According to r²SCAN, tetragonal Pd2InGa in P4/mmm, #123 has an absorption of a small sphere in water (400 to 700 nm) of 25 μm²/μm³ and an absorption of a small sphere in water (700 to 1350 nm) of 5.5 μm²/μm³.
At the r²SCAN level, trigonal MnFe5Ge3 in P-31m, #162 shows a volume of 12.6 Å³ per atom.